DFT results

We ran LDA on rescaled PBEsol geometries on a large monolayer-high island on the (111) surface of cubic Rh (rhodium) (Fm-3m, No. 225) (reconstruction neglected, 2D equilibrium crystal shape at 0 K based on densely packed A (square microfacet) and B (triangular microfacet) ledges and open ledges along [11-2]) (remark: the same calculation in r2SCAN+rVV10 missed its lab check) and found that its open [11-2] step share of the island perimeter is 0.0 %.